Fe3CoNi8 (Pmmm) (-1.5% biaxial strain in the (100) plane) was studied in DFT-PBEsol, where its cell volume per atom equals 10.4 Å³ per atom. Within PET-OMAD-S (machine-learned potential), ordered Ge0.75Si0.25 (P-6m2) (uniaxially strained by -3% along [0001]) is found to have a lowest optical-branch frequency at the BZ center (negative for an imaginary mode) of 49.53 cm^-1. GdScSi4 (I-4m2) was studied in DFT-r2SCAN, where its density of states within about 0.2 eV of the Fermi energy equals 0.339 states/eV per atom, its spin polarization near the Fermi level equals 2.61 % and its largest single-site spin moment (m_max) equals 6.796 μ_B. orthorhombic PtSi (Pnma) (+1% uniaxial strain along [010]) was studied in DFT-PBEsol, where its lattice constant a equals 5.569 Å, its cell length b equals 3.644 Å, its c-axis lattice parameter equals 5.890 Å, its density equals 12.40 g/cm³, its mean nearest-neighbour distance equals 2.420 Å and its shortest Pt–neighbor distance in the first coordination shell equals 2.420 Å. In experiments on PtSi (oP8, Pnma), a = 5.93 Å (on the paper's own axes). In experiments on unstrained PtSi (Pnma), the density is 12.4 g/cm³ (300 K). Within DFT-PBEsol, SnSi3O8 (P2/m) is found to have a cell volume per atom of 8.9 Å³ per atom. Co2Pd2Fe (R3m) was studied in EAM (force field), where its elastic tensor component C44 equals 49.94 GPa, its Hill-averaged Poisson ratio equals 0.354, its v_L (polycrystal) equals 4.980 km/s, its polycrystalline transverse sound velocity equals 2.365 km/s and its Debye temperature from elastic constants equals 337.9 K. WPt3 (I4/mmm) ((001) biaxial strain, ε = -1.5%) was studied in DFT-PBE, where its density of states within about 0.2 eV of the Fermi energy equals 0.646 states/eV per atom, its mean magnitude of the group velocity on the Fermi surface equals 4.664 10⁵ m/s, its strain energy per atom equals 7.901 meV atom⁻¹ and its average in-plane stress (tensile positive) equals -5.887 GPa. Within DFT-PBEsol, TiCrN2 (Pmm2) (in the unit cell of TiWN2) is found to have a lowest optical-branch frequency at the BZ center (negative for an imaginary mode) of 223.4 cm^-1. barium titanate (BaTiO3) (Amm2) ((001) biaxial strain, ε = +1%) was studied in DFT (LDA), where its d_max from O to its first coordination shell equals 2.109 Å and its perpendicular strain ε_⊥ along the (001) normal equals -0.526 %. Within DFT-PBE, ordered PbSe0.25Te0.75 (R-3m) (uniaxially strained by +1.5% along [11-20]) is found to have a cell volume per atom of 34.1 Å³ per atom. CuAu-ordered GaSb0.5As0.5 (P-4m2) ([110], [001] shear strain component = +2.25%) was studied in DFT (LDA), where its lowest optical-branch frequency at the BZ center (negative for an imaginary mode) equals 61.40 cm^-1. PbSi4C5 (R3m) was studied in PET-MAD-S 1.6 (machine-learned potential), where its lowest optical-branch frequency at the BZ center (negative for an imaginary mode) equals 81.90 cm^-1. Within DFT-r2SCAN, In3GaN3As (P3m1) (remark: doubtful: the cell is unstable against strain in DFT) is found to have an elastic tensor component C44 of 33.54 GPa, a Hill-averaged Poisson ratio of 0.322, a Vickers hardness predicted by an empirical model of 6.628 GPa, a v_L (polycrystal) of 5.098 km/s, a polycrystalline transverse sound velocity of 2.611 km/s and a Debye temperature from elastic constants of 337.9 K. Within DFT-r2SCAN, potassium tetrafluoroscandate (KScF4) (I-4m2) is found to have a harmonic mean of the directional hole effective masses of 4.058 mₑ. PdAgAuIn (P3m1) was studied in DFT-PBE, where its density of states within about 0.2 eV of the Fermi energy equals 0.350 states/eV per atom and its mean magnitude of the group velocity on the Fermi surface equals 8.667 10⁵ m/s. beta1-K2ThF6 was studied in DFT-PBEsol, where its static dielectric constant κ equals 9.0.